Simulation summary

Within HSE06, C on O's site next to F on O's site in HfO2 [Pca21] (charge 0, spin 1/2, on the O site with 3 Hf at a mean 2.10 Å and the O site with 4 Hf at a mean 2.18 Å, about C1 symmetry, nucleus: O with 4 Hf at 2.12 to 2.25 Å, 2.56 Å from the atom with the most spin) (remark: this charge is never the stable one; the electron may be partly the host's own) is found to have a principal ¹⁷O hyperfine value (smallest in size) of -20.1 MHz, a principal ¹⁷O hyperfine value (middle in size) of -20.4 MHz, a principal ¹⁷O hyperfine value (largest in size) of -47.7 MHz and a core-polarization part of the isotropic ¹⁷O hyperfine coupling of 7.13 MHz. The Nb–Y complex (Nb_Zr–Y_Zr) in monoclinic ZrO2 (charge +1, spin 1/2, about C1 symmetry, nucleus: O with 3 Zr at 2.07 to 2.19 Å, 2.68 Å from the atom with the most spin) was studied in HSE06, where its principal ¹⁷O hyperfine value (smallest in size) equals 0.44 MHz, its principal ¹⁷O hyperfine value (middle in size) equals 0.60 MHz, its principal ¹⁷O hyperfine value (largest in size) equals -31.6 MHz and its core-polarization part of the isotropic ¹⁷O hyperfine coupling equals 9.04 MHz.